Formula, Space group, Case, Theory, Remark, Result, experiment
Cu, Fm-3m, "neutral H interstitial, 27-atom cell", GGA-PBEsol, -, maximum host-atom displacement 0.038 angstrom, -
HfTaSe3Te, "Pm, No. 6", "S dopant on a Se site (S_Se) (site 4 of 6), 1 in 12", MACE-MPA-0 (machine-learned potential), doubtful: it includes the strain energy of another functional's geometry, substitution energy -0.40 eV, -
rock-salt ScN(001) surface, -, 11.3 Å film, GGA-PBE, -, electron affinity χ 3.51 eV, -
NaKCl2, R-3m, "(11-20) surface, 4.3 Å film", PET-OMat-S (machine-learned potential), -, surface energy per unit area 0.20 J m⁻², -
MgO, "Fm-3m, No. 225", "neutral Mg-site vacancy (V_Mg), 54-atom cell", GGA-PBEsol, -, computed largest spacing between adjacent energy levels near the Fermi level 4.661 eV; computed electronic gap between occupied and empty levels 0.000 eV, undoped MgO (Fm-3m): band gap 7.8 eV (direct)
ordered WS0.5Se1.5, "Pmn2_1, No. 31", -, r2SCAN+D3(BJ), -, computed band gap E_g 1.07 eV, -
CuPt-ordered Ga0.5Al0.5As(11-20) surface, -, 6.0 Å film, HSE06@PBE, -, E_vac − E_VBM 5.59 eV, -
MoB4, Immm, -, PET-OMAD-S (machine-learned potential), -, bulk modulus 272 GPa, -
WC-type NbN, -, -, PBE+rVV10L, -, density of electronic states g(E) within roughly 0.4 eV on either side of the Fermi level 0.126 states/eV per atom, -
Ti3CN2, Immm, "(001) surface, 18.2 Å film", WC, -, density of electronic states g(E) within roughly 0.2 eV on either side of the Fermi level 0.372 states/eV per atom, -
ordered Sn0.2Si0.8C, "P3m1, No. 156", "Ga dopant on a Si site (Ga_Si) (site 4 of 4), 1 in 16", SevenNet-0 (machine-learned potential), -, substitution energy 1.38 eV, -
TiIrO4, "P-42_1m, No. 113", "neutral Ir-site vacancy (V_Ir), 24-atom cell", vdW-DF-cx, -, density of electronic states g(E) within roughly 0.4 eV on either side of the Fermi level 0.475 states/eV per atom, -